First-principles data

B2 YMg (space group Pm-3m) was studied in GGA-PBE (remark: without LO-TO splitting), where its highest phonon wavenumber at q = 0 (without LO–TO splitting) equals 221 cm⁻¹.
GaB2As3 (space group No. 44) (+1% equibiaxial strain in (001)) was studied in PW91, where its me* equals 0.28 m0.
SbF3 (space group No. 225) was studied in GGA-PBEsol (remark: doubtful), where its harmonic mean of the directional hole effective masses equals 0.761 m0.
Within r2SCAN meta-GGA, MgTi4O8 (space group No. 166) (+1.6% equibiaxial strain in (0001)) is found to have a lattice parameter a of 6.082 Å, a unit cell dimension c of 13.97 Å, a mass density of 3.825 g/cm³, an average nearest-neighbour interatomic distance of 2.015 Å, a minimum first-shell distance around Mg of 2.168 Å and a distance from Mg to its farthest first-shell neighbor of 2.168 Å.
Within WC, NbNi4Sn (space group No. 216) (at the lattice parameters of ZrNi4Sn) (remark: doubtful: the smearing may have much effect on the result) is found to have an electronic density of states near the Fermi level (within about 0.2 eV) of 1.072 states/eV per atom and a highest spin moment of any atom of 0.000 μ_B.
Within HSE03, HfZr3O8 (space group No. 15) (remark: doubtful: it includes the strain energy of another functional's geometry) is found to have an energy per atom referenced to the P-4m2 atomic arrangement of -0.239 meV atom⁻¹.
Within GGA-PBEsol, InGa2N3 (space group No. 36) (-1.5% strain applied along the [100] axis) is found to have a lattice parameter a of 3.230 Å, a b-axis lattice constant of 17.27 Å, a unit cell dimension c of 5.379 Å, a mass density of 6.560 g/cm³, an average nearest-neighbour interatomic distance of 1.972 Å and a minimum first-shell distance around Ga of 1.930 Å.
Within GGA-PBEsol, V3MoO6 (space group No. 146) (+0.8% equibiaxial strain in (0001)) is found to have an electronic density of states near the Fermi level (within about 0.2 eV) of 0.354 states/eV per atom, a spin polarization around the Fermi energy of 48.28 %, a highest spin moment of any atom of 1.231 μ_B, a strain energy per atom of 1.015 meV atom⁻¹ and a mean in-plane normal stress in the tension-positive convention of 2.206 GPa.